DFT (PBEsol) run on trigonal Al2Ge2La (space group No. 164) finished: density of states within about 0.2 eV of the Fermi energy = 0.363 states/eV per atom, Drude plasma energy ħω_p averaged over directions = 4.394 eV, intraband plasma frequency ωp (E ∥ ab) = 5.176 eV, unscreened plasma frequency along c = 2.083 eV, (ρλ)_avg over directions = 17.79 10⁻¹⁶ Ω m², ρλ perpendicular to the c-axis = 13.20 10⁻¹⁶ Ω m²
DFT (PBE) run on In2Ga3N2As3 (space group Imm2) finished: first-shell As bond distance (max.) = 2.605 Å
r2SCAN meta-GGA run on orthorhombic NbSi4TiZr2 (space group No. 47) (remark: doubtful: it includes the strain energy of another functional's geometry) finished: formation energy = -0.5 eV atom⁻¹
DFT (PBEsol) run on C54 TiSi2 (space group Fddd), at 12 GPa finished: first-shell Si bond distance (max.) = 2.698 Å, ΔV/V = -6.587 %
HSE06 hybrid DFT run on rhombohedral perovskite lanthanum manganite finished: maximum spin magnetic moment on a single atom = 3.535 Bohr magnetons [experimental value: LaMnO3 (Pnma): ordered moment = 3.7 μB (for Mn)]
PBE+U run on tetragonal AlFeLa2O6 (space group No. 123) finished: net spin moment = 0.5 Bohr magnetons per atom
DFT (PBEsol) run on trigonal AlGa3In2N6 (space group No. 156) finished: average electron effective mass = 0.12 m0
DFT (PBE) run on cubic lead zirconate (space group No. 221) (remark: doubtful) finished: harmonic average of the effective mass of holes over crystal directions = 1.645 m0